DFT results

Formula & Space group & Method & Formation energy per atom [eV per atom] \\
\hline
Rh2Cu3 & R-3m & r2SCAN+rVV10 & 0.05 \\